DFT results

DFT (PBEsol) predicts that monoclinic GaAlSr3As4 (C2) has a formation energy of -0.91 eV per atom.
r2SCAN meta-GGA gives trigonal AlSiO3 (P-31m) a formation energy of -2.99 eV per atom.
PET-OMat-S (machine-learned potential) gives tetragonal In2MgSr3 (P4/mmm) (remark: doubtful: it relaxed to a cell whose proportions differ from the given one's by over 8%) a formation energy of -0.32 eV per atom.
HSE06 hybrid DFT gives Ba2GeO2S2 (P21/m) a formation energy of -2.09 eV per atom.
r2SCAN+D3(BJ) predicts that tetragonal Pb3Ba5O8 (I4mm) has a formation energy of -2.23 eV per atom.
optB88-vdW gives monoclinic PtTiSe4 (C2/m) a formation energy of -0.75 eV per atom.
r2SCAN+rVV10 predicts that monoclinic Mo2TaSe6 (Cm) (remark: doubtful: it includes the strain energy of another functional's geometry) has a formation energy of -0.81 eV per atom.
r2SCAN meta-GGA predicts that tetragonal Cu4Sc2Y2O4Te3Se (I4mm) has a formation energy of -1.98 eV per atom.
HSE06 hybrid DFT gives baddeleyite-type TaNO a formation energy of -2.06 eV per atom.
DFT (PBEsol) gives tetragonal BiGaPt2Zr2 (I-42d) a formation energy of -0.88 eV per atom.
r2SCAN meta-GGA gives orthorhombic Al2NiIr2Zr3Mg (Amm2) a formation energy of -0.77 eV per atom.
MACE-MPA-0 (machine-learned potential) gives orthorhombic MgSeO3 (Pnma) a formation energy of -1.77 eV per atom. Experiment gives MgSeO3 (phase not stated) a formation enthalpy of -899.75 kJ/mol, or -1.8651 eV/atom (298 K).